- h-BN, oxygen-carbon pair (O<sub>N</sub>–C<sub>N</sub>), at the measured lattice, charge +1, spin 1/2, about Cs symmetry, nucleus: B with 2 N at 1.43 Å and 1 C at 1.52 Å, 1.52 Å from the atom with the most spin: r2SCAN on HSE06 geometries (remark: in a test radical the isotropic part was over 25% off the all-electron value) isotropic ¹¹B hyperfine coupling a -20.6 MHz, axial ¹¹B hyperfine coupling b (A∥ = a + 2b) -1.46 MHz